First-principles data

PBEsol run on tetragonal Mo6TaTi (space group P4/mmm, tetragonal) finished: computed E_gap = 0.00 eV
HSE06@PBE run on monoclinic AlB2N3 (space group C2/m, monoclinic), P = 1.5 GPa finished: computed E_gap = 4.31 eV
PBE run on rhombohedral AgCo4Fe2Si (space group R-3m, rhombohedral) finished: computed E_gap = 0.00 eV
PBE run on cubic CdGa4MgO8 (space group F-43m, cubic), (001) in-plane biaxial strain of -2% finished: computed E_gap = 2.18 eV
PBE+D4 run on orthorhombic As3Ga2In4Sb3 (space group Amm2, orthorhombic), P = 3 GPa finished: computed E_gap = 0.00 eV
PBEsol run on monoclinic Al2COZr6 (space group C2/m, monoclinic), (001) in-plane biaxial strain of +2.4% finished: computed E_gap = 0.00 eV
GW (G0W0@PBE) run on InGaSe2 (space group Pm) finished: computed E_gap = 1.14 eV
LDA run on hexagonal cobalt monoselenide (space group P6_3/mmc, hexagonal) finished: computed E_gap = 0.00 eV